{"formula": "O on N's site in a stack of orthorhombic Hf0.5Zr0.5O2 between TiN(111) electrodes with 5.6 more O per nm²", "case": "6-fold Ti-coordinated site in the electrode, 1.1 Å from interface 1, 6.3×10¹³ cm⁻²", "xc": "LAK", "remark": "one site in one model; the oxide holds a little charge at the Fermi level; only its sign was checked against measurements", "shift of the metal/oxide barrier for electrons (positive toward higher effective work function) [eV]": 0.00}
{"formula": "gaseous Ru(allyl)2(CO)2", "case": "name: bis(allyl)dicarbonylruthenium", "xc": "ωB97M-V//ωB97X-D3(BJ)", "energy change on structural relaxation of the cation after vertical ionization [eV]": -0.69}
{"formula": "missing O atom near the interface of a SiO₂ film on Si(110)", "case": "interface 2, depth 0.6 Å into a-SiO₂, 2 silicon neighbors", "xc": "hybrid DFT (HSE06)", "remark": "one site in one model", "net spin moment of the cell at charge +1 [μB]": 1, "shortest Si-Si distance across the vacancy in charge state +1 [Å]": 4.36, "maximum Hirshfeld spin moment on a single atom (Si), charge state +1 [μB]": 0.55}
{"formula": "β-trisilicon tetranitride", "case": "vacancy on the Si sublattice, spin-1/2 center with charge -1 and roughly C1 symmetry", "xc": "PBEsol on HSE06 geometries", "sum of N atomic spin populations [electrons]": 0.97, "sum of Si atomic spin populations [electrons]": 0.03}
{"formula": "amorphous InGaZnO₄ with a low mass density of 4.75 g cm⁻³", "case": "H atom (neighbours In at 1.75 Å (which has 4 O), Zn at 1.76 Å (3 O); nearest O at 2.73 and 2.77 Å; H at 2.00 Å) at an O vacancy holding two H (charge 0; as two H on metals; the missing O was bonded to 1 In, 1 Ga and 1 Zn; nearest metals Ga at 2.0 Å, Zn at 2.2 Å, In at 2.2 Å, Ga at 3.0 Å and Zn at 3.7 Å)", "xc": "DFT (r2SCAN)", "remark": "such values missed their lab check, which had only other elements; a learned potential made the glass", "electric quadrupole coupling constant C_Q of the ²H nucleus [MHz]": 0.063, "asymmetry parameter of the nuclear quadrupole interaction": 0.47}
{"formula": "monoclinic gallia", "case": "As substitutional on Ga, Ga(oct) site, charge state 0, [defect] = 1 × 10²⁰ cm⁻³", "xc": "HSE06 (partly with r²SCAN force constants) + T-matrix and Boltzmann transport", "remark": "the same calculation in r2SCAN missed its lab check", "mean phonon relaxation rate due to defect scattering at 1.5 THz [ns⁻¹]": 0.86, "mean phonon relaxation rate due to defect scattering at 2 THz [ns⁻¹]": 4.3, "mean phonon relaxation rate due to defect scattering at 3 THz [ns⁻¹]": 42, "mean phonon relaxation rate due to defect scattering at 4 THz [ns⁻¹]": 61, "mean phonon relaxation rate due to defect scattering at 6 THz [ns⁻¹]": 57}
{"formula": "Ru(0001) (clean surface)", "case": "AlCl3 adsorbed on a full inhibitor layer of butanethiol (bound by BuSH → C4H9S* + ½ H2; 5.7 per nm²), lateral cell area: 1.57 nm²", "xc": "optB88-vdW//r²SCAN+rVV10", "remark": "not checked against measurements", "molecular adsorption energy (negative if bound) [eV]": -0.53}
{"formula": "monoclinic ZrO2", "sg": "P21/c", "case": "Si on Zr's site, charge -1, spin 1/2, about C1 symmetry", "xc": "PBEsol on HSE06 geometries", "sum of O atomic spin populations [electrons]": 0.35, "sum of Si atomic spin populations [electrons]": 0.56, "sum of Zr atomic spin populations [electrons]": 0.09}